DFT results

Formula, Space group, System, Functional, Remark, Result
amorphous InGaZnO4 of low density (5.24 g/cm³), -, "Zn atom (with a share of the trapped electrons; neighbours O at 1.89 and 1.95 Å; nearest metal Zn at 2.56 Å; 1.77 Å from the defect) at an O vacancy with one H 3.7 Å away (charge -1; as H on metal; the missing O was bonded to 1 In and 2 Zn; the metals nearest to the vacant site are In at 1.7 Å, Zn at 1.8 Å, Zn at 1.9 Å, Zn at 2.5 Å and Zn at 3.2 Å)", HSE06 on r2SCAN geometries, "such values missed their lab check; a learned potential made the glass; metals trap two of the electrons, and in HSE06 such forms are almost never as stable as charge +1", C_Q(⁶⁷Zn) 47.5 MHz; asymmetry ηQ of the quadrupole coupling tensor 0.36
P diffusion along the Si-terminated 3C-SiC(111)/Cu(111) coincidence interface, -, "periodic interface cell with 13:9 surface cells, 13.9° between the lattices, SiC strain -1.4% × -1.4%", r²SCAN, this method missed its lab check; an idealized interface, "relative energy of substitutional P, referenced to the most stable P state there 0.00 eV; excess energy of the P_Cu–V_Cu defect complex over the most favorable P state there 0.83 eV; ΔE_int for P (interstitial or interstitialcy, relative to the most stable P state there) 2.11 eV"
cubic TaC (tantalum carbide), "Fm-3m, No. 225", "Os diffusion by exchange with a vacancy, substitutional on the C site, paired with V_C", r²SCAN, -, q_Bader(Os) at the transition state -1.22 e; transition-state osmium magnetic moment 0 Bohr magnetons; relaxation volume ΔV_rel at the transition state 19.0 Å³; shortest Os-C interatomic distance at the saddle point 2.01 Å; shortest Os-Ta interatomic distance at the saddle point 2.41 Å
wurtzite aluminum nitride, "P6_3mc, No. 186", "Li-for-Al substitution adjacent to a Ca-for-Al substitution (Li_Al–Ca_Al), charge -2, spin 1/2, about Cs symmetry, nucleus: Al with 4 N at 1.86 to 1.90 Å, 4.5 Å from the atom with the most spin, mean of 2 alike", HSE, the isotropic part lacks core polarization, principal ²⁷Al hyperfine coupling of smallest magnitude 1.98 MHz; intermediate-magnitude principal value of the ²⁷Al hyperfine tensor 2.01 MHz; largest-magnitude principal component of A(²⁷Al) 5.17 MHz